{"formula": "Hf2Ni4ZnAl", "sg": "P-3m1", "xc": "optB88-vdW", "calculated E_g [eV]": 0.0}
{"formula": "CrRuSb2", "sg": "Pmc2_1, orthorhombic", "xc": "v2-sregTM", "calculated E_g [eV]": 0.0}